Compound & Case & Theory & Remark & E$_V$(doped) − E$_V$(undoped) with the host cores aligned [eV] & Bloch spectral weight of the VB edge [%] & Percentage contribution of boron to the valence band maximum (VBM) [%] & Dopant-induced CB edge shift (host-core reference) [eV] & Band-unfolding weight of the CBM state [%] & B contribution to the conduction band minimum [%] \\
\hline
Si3Ge (P-4m2) with B on 0.521% of the Si sites (1.9×10²⁰ cm⁻³) & ordered alloy, periodic array of neutral dopants, site beside 4 Si, at the undoped r2SCAN lattice, site symmetry -42m, no spin-orbit coupling & DFT-r2SCAN & not checked against measurements; another form is close in energy, and other methods may prefer it & 0.026 & 99 & 0.8 & 0.008 & 100 & 0.0 \\